Computed values

According to DFT (LDA), Al3YO6 (space group #146) has a computed smallest direct gap of 5.003 eV.
At the DFT (LDA) level, SnSSe (space group #156) (P3m1 ordering, 20% unlike pairs) shows a volume of 23 Å³ per atom.